Simulation summary

PtNiCuAl₃ [P3m1], [11̄00] axis strained by +2.4%, remaining dimensions unchanged; PBEsol; phonon-limited resistivity at 300 K: 11.2 μΩ cm
MgCN₂ [R3̄m], (112̄0) plane strained biaxially by +2%, remaining dimensions unchanged; PBE0; theoretical smallest direct gap: 6.585 eV
MgAg₂SnS₄ [P4̄2m]; PBEsol; energy of formation: -0.53 eV/atom
LiZnPO₄ [I4̄], uniaxial strain ∥ [100]: -1%; PBEsol; static permittivity: 5.8
Na2CdZn3AlGaO8 [P1]; PBEsol; volume: 12.7 Å³/atom
Ti₂Rh₂AsP [P4̄m2], with the lattice vectors of Zr₂Rh₂AsP; r2SCAN (remark: without LO-TO splitting); top optical phonon: 261 cm-1
InTaO4 [I41/a], on the lattice of BiTaO4; HISS; theoretical smallest direct gap: 4.894 eV
Mg₃Ga₂O₆ [R3m]; PET-MAD-S 1.6 (machine-learned potential); elastic constant C44: 53.91 GPa; Poisson's ratio (Hill average): 0.353; longitudinal speed of sound in a polycrystal: 7.303 km/s; transverse speed of sound in a polycrystal: 3.480 km/s; elastic Debye temperature: 523.0 K
CaCu₂Al [R3̄m]; PBEsol; phonon-limited resistivity at 300 K: 6.9 μΩ cm
Zn₃STe₂ [Imm2]; HSE06; lattice constant a: 4.180 Å; lattice constant b: 12.54 Å; lattice constant c: 5.881 Å; density: 5.205 g/cm³; mean distance to the nearest neighbour: 2.460 Å; mean distance from Zn to its 4 nearest neighbours: 2.562 Å
AgCNS [Pnnm], biaxial ε_∥ = +0.75%, (001) plane; HSE06; lowest optical phonon at the zone centre (negative if imaginary): 17.67 cm⁻¹
MgAuPdZn [F4̄3m]; r2SCAN; density: 10.51 g/cm³; mean distance to the nearest neighbour: 2.722 Å; lattice constant a: 6.287 Å; mean distance from the Au site to its 8 nearest neighbours: 2.722 Å
Ta2WV [P4/mmm]; HISS+SOC; theoretical band gap: 0.00 eV
Zn₆SeSTe₄ [I222], biaxial ε_∥ = -2.4%, (010) plane; r2SCAN+rVV10; volume: 22.6 Å³/atom
NbPt6Sn [P4/mmm]; r2SCAN; resistivity from phonons at 300 K (in the basal plane): 73.21 μΩ cm; resistivity from phonons at 300 K (along c): 60.07 μΩ cm; electron-phonon coupling constant λ: 0.540; electrons' mean free path at 300 K: 3.313 nm
Cs₃AgMoWO₈ [P3m1], with the lattice vectors of Cs₃NaMoWO₈; PBEsol; lowest optical phonon at the zone centre (negative if imaginary): 28.16 cm⁻¹
Zn₇S₄Te₃ [R3m]; PBEsol; bulk modulus: 62 GPa
HfAuAl [P6̄m2]; HSE06; elastic Debye temperature: 313.7 K
BaIrCl₆ [R3̄m]; r2SCAN; lowest optical phonon at the zone centre (negative if imaginary): -39.15 cm⁻¹
Mg₂NiAl₃ [P6₃/mmc]; PBEsol; density of states within about 0.4 eV of the Fermi level: 0.330 states/eV per atom; shear modulus (Hill average): 50.25 GPa; Young's modulus (Hill average): 126.3 GPa; elastic constant C11: 149.6 GPa; elastic constant C12: 59.37 GPa; elastic constant C13: 44.91 GPa
YNi₃Al₄ [Im3̄m]; PBEsol; density of states within about 0.4 eV of the Fermi level: 0.956 states/eV per atom; highest zone-centre vibration of the computed cell: 434.8 cm⁻¹
Mg2Zn3O5 [I-4m2]; PET-OMat-S+D3(BJ) (machine-learned potential); bulk modulus: 129 GPa
Sc₂Se [P6₃mc], with the lattice vectors of Sc₂S; PBEsol; lowest optical phonon at the zone centre (negative if imaginary): 69.78 cm⁻¹
LiAgPb₂I₆ [R3], P = 2 GPa; r2SCAN (remark: without LO-TO splitting); top optical phonon: 218 cm-1